[HSE06] ordered InP₀.₅As₀.₅ [P4̄m2, #115]: calculated direct band gap = 0.924 eV
[r2SCAN+rVV10] MgGe2ZrO5 [P3m1], +1.5% biaxial strain in the (0001) plane, other dimensions held (remark: without LO-TO splitting): highest-frequency Γ mode without LO–TO splitting = 696 cm-1
[PET-OMAD-S (machine-learned potential)] WC-type vanadium nitride (remark: without LO-TO splitting): highest-frequency Γ mode without LO–TO splitting = 603 cm-1
[PBEsol] HfO₂ (hafnia), atomically thin sheet: ⟨dNN⟩ = 2.086 Å, thickness between the outermost atoms = 1.919 Å, unit-cell edge length a = 3.208 Å, average O-site bond length (3 nearest neighbors) = 2.086 Å
[PBE] Pt₇Sb [Fm3̄m, #225]: cell volume per atom = 16.2 Å³ per atom
[PBEsol] GeSi₂O₆ [C2, #5], under uniaxial strain of +1.6% in the [001] direction: longest Si–neighbour distance in the first coordination sphere = 1.643 Å, average transverse strain = -0.342 %
[PBE] Al₅InAsSb₅ [Cm, #8]: reciprocal of the direction-averaged inverse hole effective mass = 0.129 m₀
[HSE06] Sn₂Ge₅Si₅ [P3m1, #156]: calculated bandgap energy = 0.47 eV
[LDA] ordered AlSe₀.₅S₀.₅ [P3m1, #156], (0001) in-plane biaxial strain of +1.6%, no out-of-plane cell relaxation: calculated bandgap energy = 1.10 eV
[vdW-DF-cx] MoVC₂ [Pmma, #51], (010)-plane biaxial strain: +1%: calculated bandgap energy = 0.00 eV
[AM05] ordered Mg₀.₄Zn₀.₆O [Cm, #8], (001) in-plane biaxial strain of -1.5%, no out-of-plane cell relaxation (remark: doubtful): reciprocal of the direction-averaged inverse hole effective mass = 0.745 m₀
[MACE-MPA-0 (machine-learned potential)] In2GaSb3 [Imm2]: cell volume per atom = 33.9 Å³ per atom